1. clean Cu(111), ordered monolayer of the thiol C11H25NS (R-SH → RS* + ½ H2, R = 11-aminoundecyl): optB88-vdW on rev-vdW-DF2 geometries (remark: this kind of calculation missed its lab check; without the metal adatoms that real thiolates bind) surface coverage that minimizes the energy per molecule (out of 3.64, 4.55 and 5.21) 4.55 molecules/nm²
2. bare Mo(110), ordered monolayer of the thiol C11H24S (R-SH → RS* + ½ H2, R = undecyl): r²SCAN+rVV10 on rev-vdW-DF2 geometries (remark: this kind of calculation missed its lab check) surface coverage that minimizes the energy per molecule (out of 3.58, 4.09 and 4.77) 3.58 molecules/nm²